bare (101) surface of anatase TiO₂, C atom (in C9H21O3Ti; bonded to H, O and 2 C; C-O 1.41 Å, C-C 1.52 Å) of the adsorbed product of the step Ti(OiPr)4 → Ti(OiPr)3* + OiPr*, surface coverage 0.86 nm⁻²
functional: PBEsol ΔSCF on r2SCAN+rVV10 geometries
remark: not checked against measurements; the product may have lower forms
core-level C 1s binding-energy shift (relative to C bonded to H, O and 2 C in gaseous Ti(OiPr)4): 0.76 eV

rutile GeO₂, Ge vacancy defect, spin-polarized, total moment 2 μB at charge state 0 and 1 μB at charge state -1
functional: HISS
remark: the same atoms are lower as another defect
configuration coordinate displacement ΔQ for the 0/-1 transition: 2.48 amu^½ Å
maximum ionic displacement between the 0 and -1 charge states: 0.18 angstrom

ZnEt2 adsorbed on GaAs(110), with one OH on each top Ga and one H on each top As, coverage 0.74 per nm², intact
functional: r2SCAN+rVV10
remark: the surface is metastable, as it has a lower form
sum of the net atomic Bader charges over the adsorbate: -0.03 e
adsorption-induced vacuum level shift: 0.11 eV

amorphous In-Ga-Zn-O (In:Ga:Zn = 1:3:6), O atom (bonded to 1 In and 3 Zn; 3.92 Å from the defect) at interstitial H (charge -1; as H on metal; nearest metals Zn at 1.6 Å, Zn at 1.9 Å, Zn at 2.7 Å, Ga at 2.9 Å and Zn at 3.3 Å)
functional: HSE06 on r2SCAN geometries
remark: such values missed their lab check; a learned potential made the glass; usually not the lowest form at this charge; includes a lasting rearrangement of the glass
C_Q(¹⁷O): 3.07 MHz